At the PBEsol level, a Bi atom occupying a Pb lattice site (site 2 of 2) in monoclinic Pb₄CdTe₅ (lead cadmium telluride) [C2/m, monoclinic] (1 out of 12) (remark: doubtful: the k-mesh, or the interpolation on it, may be too coarse) shows a cell parameter a of 7.684 Å, a cell length b of 4.516 Å and a unit-cell edge length c of 18.67 Å.